First-principles data

We ran r²SCAN+rVV10 on tetragonal LiSbF4 [I4_1/a] and found that its net magnetization is 0.0 μB per atom. We ran r²SCAN+U on tetragonal Mn2VO6 [P4_2/mnm] and found that its site magnetic moment (max.) is 2.72 μ_B, its μ_0M_s is 0.95 T and its ferromagnetic stabilization energy relative to the lowest competing magnetic order is 16 meV per magnetic atom.